Calculated properties

At the r2SCAN shifted to the HSE06 gap level, K2HgF5 in #15 shows a computed blueshift of the absorption onset from the bandgap of 0.07 eV, a direct absorption edge (α = 10 μm⁻¹) of 2.21 eV, an α_direct at λ = 589 nm of 0.78 per μm and an ideal solar conversion efficiency of a 0.5 micron thick PV cell without phonon-assisted absorption of 17.9 %.
According to r2SCAN+U shifted to the HSE06 gap, VWF6 in #148 has a computed blueshift of the absorption onset from the bandgap of 0.17 eV, a direct absorption edge (α = 10 μm⁻¹) of 1.40 eV, an α_direct at λ = 589 nm of 0.25 per μm and an ideal solar conversion efficiency of a 0.5 micron thick PV cell without phonon-assisted absorption of 18.6 %.
At the r2SCAN+rVV10 shifted to the HSE06 gap level, LiYPaS4 in #74 shows a computed blueshift of the absorption onset from the bandgap of 0.04 eV, a direct absorption edge (α = 10 μm⁻¹) of 4.40 eV, an α_direct at λ = 589 nm of 4.9 per μm and an ideal solar conversion efficiency of a 0.5 micron thick PV cell without phonon-assisted absorption of 26.9 %.
According to r2SCAN+U shifted to the HSE06 gap, KCe3Br8 in #12 has a computed blueshift of the absorption onset from the bandgap of 0.13 eV, a direct absorption edge (α = 10 μm⁻¹) of 3.33 eV, an α_direct at λ = 589 nm of 3.0 per μm and an ideal solar conversion efficiency of a 0.5 micron thick PV cell without phonon-assisted absorption of 25.0 %.
At the r2SCAN+U shifted to the HSE06 gap level, GdFeO4 in #141 shows a computed blueshift of the absorption onset from the bandgap of 0.40 eV, a direct absorption edge (α = 10 μm⁻¹) of 2.04 eV, an α_direct at λ = 589 nm of 19 per μm and an ideal solar conversion efficiency of a 0.5 micron thick PV cell without phonon-assisted absorption of 17.4 %.
At the r2SCAN shifted to the HSE06 gap level, RhSiTe in P21/c shows a computed blueshift of the absorption onset from the bandgap of 0.23 eV, a direct absorption edge (α = 10 μm⁻¹) of 1.45 eV, an α_direct at λ = 589 nm of 31 per μm and an ideal solar conversion efficiency of a 0.5 micron thick PV cell without phonon-assisted absorption of 24.8 %.
At the r2SCAN shifted to the HSE06 gap level, LiCa7Ge3H3 in #62 shows a computed blueshift of the absorption onset from the bandgap of 0.18 eV, a direct absorption edge (α = 10 μm⁻¹) of 1.71 eV, an α_direct at λ = 589 nm of 29 per μm and an ideal solar conversion efficiency of a 0.5 micron thick PV cell without phonon-assisted absorption of 28.4 %.
According to r2SCAN shifted to the HSE06 gap, Dy2Ti2O5Se2 in I4/mmm (remark: 4f levels left out) has a computed blueshift of the absorption onset from the bandgap of 0.85 eV, a direct absorption edge (α = 10 μm⁻¹) of 2.96 eV, an α_direct at λ = 589 nm of 3.8 per μm and an ideal solar conversion efficiency of a 0.5 micron thick PV cell without phonon-assisted absorption of 12.5 %.
According to r2SCAN shifted to the HSE06 gap, BaPdSc2Se4 in Cmcm has a computed blueshift of the absorption onset from the bandgap of 0.18 eV, a direct absorption edge (α = 10 μm⁻¹) of 2.15 eV, an α_direct at λ = 589 nm of 8.8 per μm and an ideal solar conversion efficiency of a 0.5 micron thick PV cell without phonon-assisted absorption of 27.3 %.
According to r2SCAN+rVV10 shifted to the HSE06 gap, IrICl2 in #2 has a computed blueshift of the absorption onset from the bandgap of 0.18 eV, a direct absorption edge (α = 10 μm⁻¹) of 3.10 eV, an α_direct at λ = 589 nm of 0.00 per μm and an ideal solar conversion efficiency of a 0.5 micron thick PV cell without phonon-assisted absorption of 6.8 %.
At the r2SCAN shifted to the HSE06 gap level, TlBa2NpO6 in #12 shows a computed blueshift of the absorption onset from the bandgap of 0.33 eV, a direct absorption edge (α = 10 μm⁻¹) of 3.23 eV, an α_direct at λ = 589 nm of 0.00 per μm and an ideal solar conversion efficiency of a 0.5 micron thick PV cell without phonon-assisted absorption of 7.1 %.
At the r2SCAN shifted to the HSE06 gap level, AgCuGa2Se4 in I-4 shows a computed blueshift of the absorption onset from the bandgap of 0.12 eV, a direct absorption edge (α = 10 μm⁻¹) of 2.54 eV, an α_direct at λ = 589 nm of 6.1 per μm and an ideal solar conversion efficiency of a 0.5 micron thick PV cell without phonon-assisted absorption of 30.4 %.
At the r2SCAN shifted to the HSE06 gap level, YCu3S3 in #148 shows a computed blueshift of the absorption onset from the bandgap of 0.47 eV, a direct absorption edge (α = 10 μm⁻¹) of 2.92 eV, an α_direct at λ = 589 nm of 0.00 per μm and an ideal solar conversion efficiency of a 0.5 micron thick PV cell without phonon-assisted absorption of 7.9 %.
According to r2SCAN shifted to the HSE06 gap, Pb4GdSb3O13 in #160 has a computed blueshift of the absorption onset from the bandgap of 0.51 eV, a direct absorption edge (α = 10 μm⁻¹) of 3.98 eV, an α_direct at λ = 589 nm of 0.00 per μm and an ideal solar conversion efficiency of a 0.5 micron thick PV cell without phonon-assisted absorption of 3.5 %.
According to r2SCAN+rVV10 shifted to the HSE06 gap, Ba2SnTe4 in #14 has a computed blueshift of the absorption onset from the bandgap of 0.06 eV, a direct absorption edge (α = 10 μm⁻¹) of 1.71 eV, an α_direct at λ = 589 nm of 18 per μm and an ideal solar conversion efficiency of a 0.5 micron thick PV cell without phonon-assisted absorption of 31.0 %.
At the r2SCAN shifted to the HSE06 gap level, delafossite CuGaO2 in R-3m shows a computed blueshift of the absorption onset from the bandgap of 2.00 eV, a direct absorption edge (α = 10 μm⁻¹) of 4.50 eV, an α_direct at λ = 589 nm of 0.00 per μm and an ideal solar conversion efficiency of a 0.5 micron thick PV cell without phonon-assisted absorption of 0.0 %.
At the r2SCAN+rVV10 shifted to the HSE06 gap level, Os2NBr8 in P-1 shows a computed blueshift of the absorption onset from the bandgap of 0.05 eV, a direct absorption edge (α = 10 μm⁻¹) of 0.86 eV, an α_direct at λ = 589 nm of 28 per μm and an ideal solar conversion efficiency of a 0.5 micron thick PV cell without phonon-assisted absorption of 23.4 %.
At the r2SCAN+rVV10 shifted to the HSE06 gap level, CsCrUS4 in P-1 shows a computed blueshift of the absorption onset from the bandgap of 0.16 eV, a direct absorption edge (α = 10 μm⁻¹) of 1.80 eV, an α_direct at λ = 589 nm of 21 per μm and an ideal solar conversion efficiency of a 0.5 micron thick PV cell without phonon-assisted absorption of 24.8 %.
At the r2SCAN+rVV10 shifted to the HSE06 gap level, Nb3SBrCl6 in #156 shows a computed blueshift of the absorption onset from the bandgap of 0.00 eV, a direct absorption edge (α = 10 μm⁻¹) of 1.90 eV, an α_direct at λ = 589 nm of 11 per μm and an ideal solar conversion efficiency of a 0.5 micron thick PV cell without phonon-assisted absorption of 28.3 %.
At the r2SCAN+U shifted to the HSE06 gap level, Ba2DyWO6 in #12 (remark: 4f levels left out) shows a computed blueshift of the absorption onset from the bandgap of 1.72 eV, a direct absorption edge (α = 10 μm⁻¹) of 2.67 eV, an α_direct at λ = 589 nm of 0.23 per μm and an ideal solar conversion efficiency of a 0.5 micron thick PV cell without phonon-assisted absorption of 7.2 %.
According to r2SCAN+rVV10 shifted to the HSE06 gap, KAuS2 in P4/mbm has a computed blueshift of the absorption onset from the bandgap of 0.61 eV, a direct absorption edge (α = 10 μm⁻¹) of 2.96 eV, an α_direct at λ = 589 nm of 0.00 per μm and an ideal solar conversion efficiency of a 0.5 micron thick PV cell without phonon-assisted absorption of 8.6 %.
According to r2SCAN+rVV10 shifted to the HSE06 gap, Cs4Pm3TbSe8 in #166 (remark: 4f levels left out) has a computed blueshift of the absorption onset from the bandgap of 0.56 eV, a direct absorption edge (α = 10 μm⁻¹) of 3.23 eV, an α_direct at λ = 589 nm of 0.00 per μm and an ideal solar conversion efficiency of a 0.5 micron thick PV cell without phonon-assisted absorption of 3.0 %.
At the r2SCAN+rVV10 shifted to the HSE06 gap level, KHgAuS2 in #13 shows a computed blueshift of the absorption onset from the bandgap of 0.50 eV, a direct absorption edge (α = 10 μm⁻¹) of 3.15 eV, an α_direct at λ = 589 nm of 0.00 per μm and an ideal solar conversion efficiency of a 0.5 micron thick PV cell without phonon-assisted absorption of 4.3 %.
According to r2SCAN shifted to the HSE06 gap, Sr8Cr3N8 in C2/m has a computed blueshift of the absorption onset from the bandgap of 0.07 eV, a direct absorption edge (α = 10 μm⁻¹) of 0.68 eV, an α_direct at λ = 589 nm of 12 per μm and an ideal solar conversion efficiency of a 0.5 micron thick PV cell without phonon-assisted absorption of 13.0 %.